First-principles data

r2SCAN predicts that Pb3TlY2 in Cmmm has an atomic volume of 27.9 A^3/atom.

r2SCAN predicts that SnTi2O6 in P42/mnm has a self-trapped hole (STH) binding energy of 0.195 eV and a self-trapped hole (STH) level above Ev of 1.18 eV.

HSE06 gives Ba3YB3O9 in R-3 a calculated band gap Eg of 6.47 eV.

r²SCAN+D4 gives Ge3TeSe2 in P3m1 a calculated density of 5.63 g cm⁻³ and a formation energy with respect to competing phases of 49 meV/atom.

r2SCAN predicts that the (100) Ta4SrNa3O12 surface in Amm2 has an E_surf of 1.20 J/m².

r2SCAN predicts that a He interstitial defect (He_i) in MnGeN2 in Pna21 has a single-atom helium binding energy in the host of -1.73 eV, a relaxation volume of one He interstitial of 4.0 Å3 and a change in total magnetic moment of the cell on adding one He atom of 0.00 μ_B.

HSE06 predicts that CdMg5S6 in P31m has a calculated smallest valence-to-conduction band separation at the same k-point of 4.11 eV.

r2SCAN predicts that Al3IrNb2 in P63/mmc has a shear modulus G of 108 GPa and an elastic modulus of 271 GPa.

HSE06 gives MoK2S4 in Pnma a calculated smallest valence-to-conduction band separation at the same k-point of 2.17 eV and a calculated fundamental gap including spin–orbit effects of 2.17 eV.

PBEsol gives a neutral vacant C site (Va_C) in NbUC2 in R-3m (in the carbon-rich limit) a defect formation enthalpy ΔHf of 1.61 eV.

r2SCAN gives W2SmCsO8 in C2/c a shear modulus G of 47 GPa and an elastic modulus of 121 GPa.

r2SCAN predicts that the (100) surface of Mn2CuAl3 in Cmmm has a work function Φ of 4.60 eV.